First-principles data

compound  symmetry  case  method  remark  substitution energy [eV]
Ba2LaTaO6  R-3, No. 148  Sn dopant on a La site (Sn(La)), 1-in-4 replacement  PBEsol  doubtful: it includes the strain energy of another functional's geometry  5.61
InGaAlN3  Cc, No. 9  Zn dopant on an In site (Zn(In)), 1-in-6 replacement  r2SCAN+D4  -  1.74
Ge3Si2  I-4m2, No. 119  Bi dopant on a Si site (Bi(Si)) (site 1 of 2), 1-in-20 replacement  LDA  doubtful: it includes the strain energy of another functional's geometry  1.30
Sn3PO4F3  R3, No. 146  As dopant on a P site (As(P)), 1-in-4 replacement  r2SCAN  doubtful  3.97
eulytite (Bi4Si3O12)  -  Pd dopant on a Si site (Pd(Si)), 1-in-6 replacement  MACE-MPA-0 (machine-learned potential)  -  9.67
B-Gd2O3  -  Ce dopant on a Gd site (Ce(Gd)) (site 2 of 3), 1-in-12 replacement  PBEsol  -  0.79
La2TiIr3Si4  C222  In substituting for Si (site 2 of 3), 1 in 12  PET-OMAD-S (machine-learned potential)  -  1.58
GaAl3N4  P2_1, No. 4  Si dopant on a Ga site (Si(Ga)), 1-in-4 replacement  PET-OMAD-S+D3(BJ) (machine-learned potential)  -  -1.13
NbRh  P4/mmm  Sc substituting for Nb, 1 in 16  r2SCAN+rVV10  doubtful  -0.54
SrTa4O11  P6_322, No. 182  Mn dopant on a Ta site (Mn(Ta)) (site 2 of 2), 1-in-8 replacement  r2SCAN  -  6.64
Ti2MoBi  P4/mmm  Mn substituting for Ti, 1 in 16  r2SCAN  doubtful: it includes the strain energy of another functional's geometry  0.91
Ru2FeAl  R-3m, No. 166  Mn dopant on a Ru site (Mn(Ru)), 1-in-16 replacement  r2SCAN  doubtful: it includes the strain energy of another functional's geometry  0.43
ZrPd2Cu  Pmmn, No. 59  Hf dopant on a Zr site (Hf(Zr)), 1-in-8 replacement  PBEsol  -  -0.06
Al3P2As  Cmc21  Sn substituting for Al (site 2 of 3), 1 in 36  r2SCAN+rVV10  -  2.32
Cu2GeS3  Cmc2_1, No. 36  Sn dopant on a Ge site (Sn(Ge)), 1-in-6 replacement  PBEsol+D3(BJ)  doubtful: it includes the strain energy of another functional's geometry  0.10
Ga6AlSb7  Cm  Ge substituting for Ga (site 2 of 6), 1 in 18  MACE-MPA-0 (machine-learned potential)  -  0.81